{"formula": "WAg₂Ni intermetallic", "sg": "Pmmm, no. 47", "xc": "DFT-LDA", "energy of formation [eV per atom]": 0.54}
{"formula": "GaBAsSb", "sg": "Cc", "xc": "PET-OMAD-S (machine-learned potential)", "lowest optical phonon at the zone centre (negative if imaginary) [cm⁻¹]": 85.11}
{"formula": "zinc aluminum telluride", "sg": "P4̄2m, no. 111", "xc": "GGA-PBEsol", "volume [Å³ per atom]": 29.8}
{"formula": "Ba₄B₂O₆BrCl", "sg": "P3m1, no. 156", "xc": "HSE06 hybrid DFT", "theoretical smallest direct gap [eV]": 4.858}
{"formula": "Mg₃Zn₃Se₄Te₂", "sg": "P3m1, no. 156", "xc": "PET-OMat-S (machine-learned potential)", "bulk modulus [GPa]": 45}
{"formula": "BaSrInAsO₆", "sg": "F4̄3m, no. 216", "xc": "DFT-LDA", "energy of formation [eV per atom]": -2.39}
{"formula": "Sc3RuLiAg", "sg": "I4/mmm", "xc": "PET-OMat-S (machine-learned potential)", "shear modulus (Hill average) [GPa]": 30.43, "Young's modulus (Hill average) [GPa]": 79.43, "highest zone-centre vibration of the computed cell [cm⁻¹]": 352.8, "energy of mixing from Sc3RuAg2 and Sc3RuLi2 in the P4/mmm structure [meV/atom]": -24.67, "Poisson's ratio (Hill average)": 0.305, "longitudinal speed of sound in a polycrystal [km/s]": 4.617}
{"formula": "Ti₂Pd intermetallic", "sg": "P4/nmm, no. 129", "xc": "r2SCAN+D3(BJ)-ATM+SOC", "energy of formation [eV per atom]": -0.32}
{"formula": "Sr₂CaI₆ (strontium calcium iodide)", "sg": "P6̄2m, no. 189", "xc": "GGA-PBEsol", "remark": "doubtful: the cell and its end members may not have kept one structure", "energy of mixing from SrI2 and CaI2 in the P-62m structure [meV/atom]": -9.383}
{"formula": "ScPt₂Zn₃ intermetallic", "sg": "P6/mmm, no. 191", "xc": "HSEsol", "volume [Å³ per atom]": 15.9}
{"formula": "MgAg₂SnS₄ (magnesium silver tin sulfide)", "sg": "I4̄2m, no. 121", "xc": "vdW-DF", "mean electron mass [electron masses]": 0.18}
{"formula": "Cd2Zn3S2Te3", "sg": "R3m", "case": "+2.4% biaxial strain in the (0001) plane, other dimensions held", "xc": "GGA-PBEsol", "lowest optical phonon at the zone centre (negative if imaginary) [cm⁻¹]": 26.04}
{"formula": "Sn2TaS3Te3", "sg": "P3m1", "xc": "rVV10", "elastic constant C33 [GPa]": 42.90, "elastic constant C44 [GPa]": 8.97, "Poisson's ratio (Hill average)": 0.327}
{"formula": "CdBe₂S₂Se", "sg": "C222, no. 21", "xc": "GGA-PBEsol", "bulk modulus [GPa]": 86}
{"formula": "SrAuIn₂Ge (strontium gold indium germanide)", "sg": "I4mm, no. 107", "xc": "r2SCAN meta-GGA", "energy of formation [eV per atom]": -0.56}
{"formula": "GaCl₂I", "sg": "C2/m, no. 12", "case": "at 4.5 GPa", "xc": "rVV10", "lowest optical phonon at the zone centre (negative if imaginary) [cm⁻¹]": -25.05}